Calculations on the gas-phase abstraction Ir(cod)Cp + OH → Ir(cyclo[CH2CH2CHCHCH2CHCHCH])Cp + H2O (cod: 1,5-cyclooctadiene) with ωB97X-D3(BJ) yield a Hirshfeld charge q(Ir) in the first product of 0.19 e, a r_O–H (new bond in product 2) of 0.96 Å, an O-H Mayer BO (bond formed, product 2) of 1.00 and a Hirshfeld charge at the O center of the second product of -0.33 e. With ωB97X-D3(BJ), we obtain for the gas-phase abstraction Ir(EtCp)(CO)2 + H → Ir(cyclo[C(CHCH3)CHCHCHCH])(CO)2 + H2 a Hirshfeld charge q(Ir) in the first product of 0.05 e, a H–H bond distance (new bond, second product) of 0.76 Å and a Mayer bond order (MBO) of the H–H bond formed in the second product of 1.00.